| Formula | Case | Method | Remark | Principal component of A(¹⁷⁷Hf) with the smallest absolute value [MHz] | ¹⁷⁷Hf principal hyperfine coupling constant (middle by magnitude) [MHz] | Principal component of A(¹⁷⁷Hf) with the largest absolute value [MHz] |
|---|---|---|---|---|---|---|
| m-HfO2 | interstitial titanium atom, charge -1, spin 1/2, about C1 symmetry, nucleus: Hf with 7 O at 2.10 to 2.30 Å and 1 Ti at 2.51 Å, 2.51 Å from the atom with the most spin | HSE | hardly checked against measurements for such a metal; the orbital term is left out, and may be large; the isotropic part lacks core polarization | 0.42 | -7.55 | -10.8 |